Simulation summary

1. Mg2Pb2SnS5 (R3m), at 4 GPa: GGA-PBEsol lowest zone-center optical phonon frequency (negative if imaginary) 42.60 cm-1